Simulation summary

Compound  Case  Functional  Remark  ¹¹⁵In C_Q [MHz]
low-density a-InGaZnO4 (ρ = 5.24 g/cm³)  In atom (bonded to 6 O at 2.14 to 2.29 Å), pristine, quenched model 6  r2SCAN with semicore states  such values missed their lab check, which had only other elements; a learned potential made the glass  103